{"formula": "thermal MoSi2 ALD (Mo(C6H6)2 → Si3H8) on the Si-terminated (10-11) face of hexagonal-phase MoSi2", "case": "doses: 10 Pa for 2 s then 100 Pa for 10 s, with 5 s purges", "xc": "a mean-field microkinetic model on RPBE//rev-vdW-DF2 (worse than guessing on published processes)", "remark": "this model missed its lab check; the model has no sink for the precursor's carbon, so any that stays limits growth; no growth of MoSi2; that may be false, as this functional puts deposition too far uphill", "net Mo deposition per ALD cycle at 100 °C [atoms/nm²]": 0.00, "net Si deposition per ALD cycle at 100 °C [atoms/nm²]": 0.00, "net Mo deposition per ALD cycle at 200 °C [atoms/nm²]": 0.00, "net Si deposition per ALD cycle at 200 °C [atoms/nm²]": 0.00, "net Mo deposition per ALD cycle at 300 °C [atoms/nm²]": 0.00, "net Si deposition per ALD cycle at 300 °C [atoms/nm²]": 0.00}
{"formula": "thermal ALD of Mo2N on Mo/N-terminated β-Mo2N(001) from MoCl5, then (CH3)3CNH2", "case": "doses: 10 Pa for 2 s then 100 Pa for 10 s, with 5 s purges", "xc": "a mean-field microkinetic model on r2SCAN+rVV10//rev-vdW-DF2 (worse than guessing on published processes)", "remark": "this model missed its lab check; the model lacks some of a nitride's states, so a lack of growth may be false; no growth of Mo2N, with solid MoCl2 favoured; that may be false, as this functional puts deposition too far uphill", "net Mo deposition per ALD cycle at 100 °C [atoms/nm²]": 0.00, "net N deposition per ALD cycle at 100 °C [atoms/nm²]": 0.00, "net Mo deposition per ALD cycle at 200 °C [atoms/nm²]": 0.00, "net N deposition per ALD cycle at 200 °C [atoms/nm²]": 0.00, "net Mo deposition per ALD cycle at 300 °C [atoms/nm²]": 0.00, "net N deposition per ALD cycle at 300 °C [atoms/nm²]": 0.00}